First-principles data

* YbCuSb [P63/mmc], neutral Cu vacancy, 24-atom cell: r²SCAN mean outward shift of the defect site's first shell of neighbours -0.078 Å, largest shift of a host atom 0.079 Å
* Co7Cu3 [P-6m2, #187]: r²SCAN (remark: doubtful: it includes the strain energy of another functional's geometry) energy of formation 0.1 eV/atom
* Zr3PdZn2 [P4/mmm, #123]: r²SCAN density of states within about 0.2 eV of the Fermi level 0.750 states/eV per atom
* Co6Pd [R-3m, #166]: PBEsol+DMFT largest lasting moment of a d shell in the paramagnet 1.143 μB, largest instantaneous moment of a d shell 1.736 μB
* Zr3Ni2Si4 [C2/m, #12], neutral Si-site vacancy (4-fold site), 27-site supercell, all Δμ = 0 relative to the elemental phases: r²SCAN defect formation energy 3.2 eV
* Nb3Ga2C [P4132], V substituting for Nb, 1 in 12: HSEsol calculated gap between filled and empty levels 0.000 eV
* NbSnS2Se2 [P-3m1, #164], neutral interstitial S, 24-site supercell, all Δμ = 0 relative to the elemental phases: MS1 (remark: doubtful: it includes the strain energy of another functional's geometry) defect formation energy 1.5 eV
* TaRh2Ga (1 1 0) surface [P4/mmm, #123], slab thickness = 4.1 Å: HSE calculated band gap 0.0 eV
* Ba3LaO4 [Pmn21], (010) surface, 7.6 Å film: optPBE-vdW work function 2.8 eV
* La4BiAs2 [P21/m], P substituting for As, 1 in 8: r²SCAN density of states within about 0.4 eV of the Fermi level 0.742 states/eV per atom
* Sr4Pd8BiSb3 [Fmm2, #42]: r²SCAN volume 24 Å³/atom
* Sr3Mn2O7 [I4/mmm, #139]: GGA-PBEsol (remark: not the ground state) density of states within about 0.4 eV of the Fermi level 0.310 states/eV per atom, spin polarisation near the Fermi level 89.86 %, largest spin moment on one atom 2.423 μB
* La2BiSbTe2 [P-4m2, #115], neutral interstitial Te, 24-site supercell, all Δμ = 0 relative to the elemental phases: r²SCAN-L (remark: doubtful: it includes the strain energy of another functional's geometry) defect formation energy 3.1 eV
* In7GaP7As [Pm, #6], neutral In-site vacancy (site 4 of 7), 32-site supercell, all Δμ = 0 relative to the elemental phases: PET-OMat-S (machine-learned potential) defect formation energy 3.3 eV
* FeAl5 [I4/mcm, #140], neutral Fe-site vacancy, 24-atom supercell: TM density of states within about 0.4 eV of the Fermi level 0.500 states/eV per atom
* Sr2RuPt3Ge4 [P-4m2, #115], Ag substitutional on Pt (4-fold site), 1 in every 9 substituted: HSE density of states within about 0.4 eV of the Fermi level 0.341 states/eV per atom